gallium aluminum oxide GaAlO3 in R-3, Hg_Ga defect, 1/8 substitution by LDA => net spin moment of the cell 1 μB, largest spin moment on one atom 0.182 μB
Bi5SbSeTe8, two-dimensional (2D) nanosheet by PBEsol => electron affinity 4.53 eV
iron nickel telluride FeNiTe2 in P-3m1 by PBEsol (remark: without LO-TO splitting) => highest zone-center phonon 233 cm-1
Ba2SiGeO6 in P21 by PBEsol => energy of mixing from BaGeO3 and BaSiO3 in the P212121 structure 3.951 meV/atom, hole mass (harmonic mean over directions) 4.969 m_e
Ag4SO in P-43m by r²SCAN => volume 21.6 Å³/atom
W3S3TeSe2 in Cm by r²SCAN+D3(BJ) => mean spacing of the layers 6.501 Å
BN, two-dimensional (2D) nanosheet by HSE06@PBE => theoretical widest gap near the Fermi level 5.651 eV, theoretical gap between filled and empty levels 5.651 eV
Cu3Au-type Ni3Pt by PBE => lattice constant a 3.655 Å [measured: a = 3.65 Å (L1_2)]
tungsten nitride WN in P6_3/mmc, (10-10) slab, d_slab = 4.9 Å by PBEsol => mean distance to the nearest neighbour 2.103 Å, distance between the film's outermost nuclei 3.678 Å, shortest distance between two atoms 2.103 Å
InAl2P2As (100) surface in Imm2, d_slab = 8.0 Å by PBE+D3(BJ) => theoretical smallest direct gap 1.589 eV
Hf3C2N (001) surface in Immm, d_slab = 4.9 Å by PBEsol => mean distance to the nearest neighbour 2.241 Å, distance between the film's outermost nuclei 3.183 Å, shortest distance between two atoms 2.211 Å
V2SbTeS in P2_1/m by rSCAN => density of states within about 0.4 eV of the Fermi level 0.582 states/eV per atom
In4GaP2As3 in Imm2 by PBE (remark: without LO-TO splitting) => highest zone-center phonon 305 cm-1
Al3NPAs in Imm2, V_N× defect, 30-atom host supercell by HSE06 => theoretical widest gap near the Fermi level 0.442 eV, theoretical gap between filled and empty levels 0.442 eV, net spin moment of the cell 0.981 μB, largest spin moment on one atom 0.039 μB
scheelite-type PbWO4 in I41/a, (001) surface, 11.9 Å film by PBE0@PBE => electron affinity 3.29 eV
CuAu-ordered GaAlAs2 in P-4m2, V_As× defect, 64-atom cell, chemical potentials of the pure elements by LDA => formation energy 3.58 eV
gallium aluminum antimonide GaAl4Sb5 in R3m by LDA => theoretical widest gap near the Fermi level 0.569 eV, theoretical gap between filled and empty levels 0.569 eV [measured: Al0.8Ga0.2Sb (alloy, F-43m): band gap 1.49 eV (300 K, cast ingot, p-type 8.6e17 to 2.8e18 cm-3, optical)]
zinc-blende GaSb in F-43m, Hg_Ga defect, 1/16 substitution by PET-OMat-S (machine-learned potential) => substitution energy 0.70 eV
Li2Sr2CTe in Pmn21, (100) surface, 4.1 Å film by PBE+D3(BJ) => ionization potential 1.25 eV
pyrochlore La2Ti2O7, Sr_La defect, 1/8 substitution by r²SCAN (remark: doubtful: it includes the strain energy of another functional's geometry) => substitution energy 3.78 eV
PtZnSn2 in P-3m1, (10-10) surface, 3.8 Å film by PBE => density of states within about 0.2 eV of the Fermi level 0.654 states/eV per atom
tungsten molybdenum telluride WMoTe4 in Pmmn, two-dimensional (2D) nanosheet, 2 ML by rev-vdW-DF2 => mean distance to the nearest neighbour 2.738 Å, height between the outermost atoms 10.70 Å, mean spacing of the layers 7.062 Å
SrCa3 in Pm-3m by PBE => density 1.910 g/cm³, mean distance to the nearest neighbour 3.997 Å, mean distance from Sr to its 12 nearest neighbours 3.997 Å, mean distance from Ca to its 12 nearest neighbours 3.997 Å
scandium aluminum oxide ScAlO3 in R3c, (11-20) slab, d_slab = 10.1 Å by SCAN => ionization potential 6.94 eV